At the r2SCAN+rVV10 level, cubic MgTlAs in F-43m, cubic shows a static dielectric constant κ of 124.1.
At the r2SCAN+rVV10 level, tetragonal Ba2SeCl2 in P-4m2, tetragonal shows a static dielectric constant κ of 9.8.
At the r2SCAN level, GaPO4 in Pnma shows a static dielectric constant κ of 8.7. Experimentally, GaPO4 (α, P3121) has a static permittivity of 6.1 (single crystal, along a, 298 K).
According to r2SCAN, trigonal La2GeF2 in P-3m1, trigonal has a static dielectric constant κ of 30.5.
According to HSE06, LiGaSi2O6 clinopyroxene in C2/c, monoclinic has a static dielectric constant κ of 8.9.
At the r2SCAN level, monoclinic LaSBr in P2_1/c, monoclinic shows a static dielectric constant κ of 11.9.
According to r2SCAN, Be7GeN6 in R-3m has a static dielectric constant κ of 16.0.
According to r2SCAN+rVV10, monoclinic NaLi2TlCl6 in C2/m, monoclinic has a static dielectric constant κ of 9.0.
At the r2SCAN level, rhombohedral Ba2BiSbO6 shows a static dielectric constant κ of 30.7.
At the r2SCAN level, orthorhombic perovskite PrInO3 shows a static dielectric constant κ of 20.3.
According to r2SCAN, KBiO2 in C2/c has a static dielectric constant κ of 12.5.
At the r2SCAN level, orthorhombic SmTiTaO6 in Pna2_1, orthorhombic shows a static dielectric constant κ of 46.4. In experiments on SmTiTaO6 (aeschynite, Pnma), the static permittivity is 41.8 (ceramic, at microwave frequency).
According to r2SCAN+rVV10, RbBiS2 in R-3m has a static dielectric constant κ of 41.9.
According to r2SCAN, CaPb2F6 in P-3m1 has a static dielectric constant κ of 18.8.
At the r2SCAN level, rhombohedral Na2SrPb2Te4 in R-3m, rhombohedral shows a static dielectric constant κ of 32.3.
At the r2SCAN level, orthorhombic Nb3O7Cl in Pnma, orthorhombic shows a static dielectric constant κ of 54.8.
At the r2SCAN+rVV10 level, InOI in Pmmn shows a static dielectric constant κ of 9.3.
According to r2SCAN, brannerite-type MgV2O6 in C2/m has a static dielectric constant κ of 14.2.
At the r2SCAN level, tetragonal InTiNbO6 in P4_2, tetragonal shows a static dielectric constant κ of 37.8.
According to r2SCAN+D4, Ho5O7Cl in R-3m has a static dielectric constant κ of 13.7.
At the r2SCAN level, rhombohedral CdHfF6 in R-3, rhombohedral shows a static dielectric constant κ of 6.1.
According to r2SCAN, tetragonal BaLa2SiN4 in I-42d, tetragonal has a static dielectric constant κ of 61.0.
At the r2SCAN+rVV10 level, AgGaSnSe4 in I-4 shows a static dielectric constant κ of 10.5.
According to r2SCAN+rVV10, monoclinic AgBi2S3Cl in P2_1/m, monoclinic has a static dielectric constant κ of 73.7.